Calculated properties

HSE06-D3(BJ)//r²SCAN+rVV10 predicts that the reaction CCTBA → Co2(CO)5(C6H10)* + CO (CCTBA = dicobalt hexacarbonyl tert-butylacetylene) on a-SiO₂ (4.1 OH/nm²) (in-plane cell area 1.45 nm²) (remark: not checked against measurements; its electronic state is in doubt; one patch of a glass that a learned potential made; the slab has a lower form) has a reaction energy (from the separated reactants to the adsorbed products) of 0.27 eV, a reaction energy (from the separated reactants to the separated products) of 0.54 eV and a desorption energy of the gaseous product of 0.27 eV.
optB88-vdW//r²SCAN+rVV10 gives the reaction Ru(dmbd)(CO)2* + H2 → RuH(CO)2(dmbd·H)* (and then RuC8H12O2 leaves to the gas) on amorphous HfO₂ with 6.7 OH sites per square nanometer on which Ru(dmbd)(CO)₃ has released CO to leave adsorbed Ru(dmbd)(CO)₂ (in-plane cell area 1.19 nm²) (remark: not checked against measurements; one patch of a glass that a learned potential made; the precursor's own reaction is doubtful; the saddle may be that of another motion) an activation barrier (from the adsorbed state) of 0.78 eV and a transition-state energy (relative to the separated reactants) of 0.68 eV.
r²SCAN+rVV10 gives the reaction Mo(cht)(CO)3 → Mo(cht)(CO)2* + CO* (Mo(cht)(CO)3 = tricarbonyl(cycloheptatriene)molybdenum) on clean Cu(111) surface (in-plane cell area 0.88 nm²) (remark: this method missed its lab check on barriers; a higher saddle may lie on the way) a transition-state energy (relative to the separated reactants) of -1.12 eV.
RPBE//rev-vdW-DF2 predicts that the reaction Mo(NH2)I3* → Mo(NH2)I2* + I* on Mo/N-terminated β-Mo2N(001) (remark: this method puts whole depositions too far uphill; the program warned about an electronic state; close to its periodic image, so may depend on the cell's size) has a reaction energy (each species adsorbed separately) of -0.51 eV.
PBE0-D3(BJ)//ωB97X-D3(BJ) gives the gas-phase dissociation WO(OMe) → WO + OCH3 (remark: not checked against measurements; a ground state's spin is unsure) a bond dissociation energy at 0 K of 4.50 eV.
r²SCAN+rVV10 gives a freestanding Hf₀.₅Zr₀.₅O₂ membrane with (011) faces and 16 cation layers, derived from the monoclinic P21/c polymorph (Hf and Zr alternating from plane to plane, clean and uncapped) (remark: not checked against measurements; the k-mesh can miss a band edge) an ionisation energy (face with the higher vacuum level) of 6.28 eV, an ionisation energy (face with the lower vacuum level) of 6.25 eV, an electron affinity (face with the higher vacuum level) of 2.09 eV, an electron affinity (face with the lower vacuum level) of 2.06 eV and a calculated band gap (counting any surface states) of 4.2 eV.
DFT-HSE06 gives V_{Zn}-Hᵢ in O1 Zn1 (charge +1, spin 1, about Cs symmetry, nucleus: Zn with 4 O at 1.94 to 2.01 Å, 2.01 Å from the atom with the most spin, mean of 2 alike, the lower in isotropic coupling's size of 2 such) a quadrupole coupling eQVzz/h of ⁶⁷Zn of 17.5 MHz, a field-gradient asymmetry η of 0.28, a net spin on the atom (in its Voronoi cell) of 0.005 electrons, a net s spin on the atom (in its PAW sphere) of -0.005 electrons, a net p spin on the atom (in its PAW sphere) of -0.006 electrons and a net d spin on the atom (in its PAW sphere) of 0.017 electrons.
PBE0-D3(BJ) predicts that the gas-phase reaction Co(MeCp)2 + NH3 → Co(MeCp)(NH2) + MeCpH (remark: a ground state's spin is unsure) has a magnitude of the transition state's imaginary frequency of 683 cm-1, a N-H distance in the transition state (breaking bond) of 1.544 Å, a Co-C distance in the transition state (breaking bond) of 3.051 Å, a C-H distance in the transition state (forming bond) of 1.223 Å and a Co-N distance in the transition state (forming bond) of 1.901 Å.